Computed values

| crystal | symmetry | case | expt. | theory | remark | result |
|---|---|---|---|---|---|---|
| CaInAsS | R3m, No. 160 | - | - | GGA-PBEsol | - | mean atomic volume 29.6 Å3/atom |
| Ag2CuSn2 | I4/mmm | - | - | vdW-DF3-opt1 | - | formation energy from the elements 0.07 eV atom⁻¹ |
| CsVCl6 | F-43m, No. 216 | - | - | GW (G0W0 from r2SCAN) | - | theoretical E_g^dir 3.508 eV |
| In2BiAs | P-4m2, No. 115 | - | - | SCAN+rVV10 | - | mean atomic volume 32.4 Å3/atom |
| Mo3Te4 | R-3 | -1.6% biaxial strain in the (11-20) plane | unstrained Mo3Te4 (hR15, R-3): band gap = 0 eV (a metal, no gap) | HSE | - | theoretical bandgap energy 0.00 eV |
| NbW3S4Se4 | P-6m2, No. 187 | -2% equibiaxial strain in (0001) | - | r2SCAN+D3(BJ) | - | mean atomic volume 18.9 Å3/atom |
| Au8Ag3 | C2/m, No. 12 | +3% equibiaxial strain in (001) | - | OFR2 | doubtful: the k-mesh, or the interpolation on it, may be too coarse | N(E) within ~0.4 eV of E_F 0.266 states/eV per atom |
| Hg2BiSbO6 | R-3 | - | - | GW (G0W0 from r2SCAN) | - | optical absorption threshold at 10 per micron 3.048 eV; reflectance at 589 nm 18.12 %; real refractive index (589 nm) 2.482; extinction coefficient κ (λ = 589 nm) 0.000; real refractive index (193 nm) 2.045; extinction coefficient κ (λ = 193 nm) 1.044 |
| MnP-type MoAs | - | +2% equibiaxial strain in (001) | - | HSE | - | N(E) within ~0.2 eV of E_F 0.362 states/eV per atom; E(ε) − E(0) 10.54 meV per atom; mean biaxial stress (tension positive) 5.055 GPa |
| ScTi2InN | P4/mmm, No. 123 | - | - | GGA-PBEsol | - | K_0 147 GPa |
| Ga5AlN3P3 | Cm, No. 8 | - | - | GGA-PBEsol | - | formation energy from the elements -0.41 eV atom⁻¹ |
| Cs2SnCl4I2 | I4/mmm | - | - | PBEsol+D3(BJ) | - | mean atomic volume 32.1 Å3/atom |
| FeGa4Al | I4/mcm, No. 140 | uniaxial strain ε = +1% along [110] | - | r²SCAN | - | N(E) within ~0.4 eV of E_F 0.397 states/eV per atom; spin polarization near the Fermi level -32.93 %; max. atomic spin moment m_s 1.600 μB |
| CoPd2NiSi4 | Pm | -2% biaxial strain in the (001) plane | - | LAK | - | N(E) within ~0.4 eV of E_F 0.260 states/eV per atom |
| V3Cr4 | R-3 | at 7.5 GPa | - | DFT-LDA | - | N(E) within ~0.4 eV of E_F 0.832 states/eV per atom |
| LaOs2Hg2C | P4/mmm | - | - | PET-OMAD-S (machine-learned potential) | - | mean atomic volume 17.8 Å3/atom |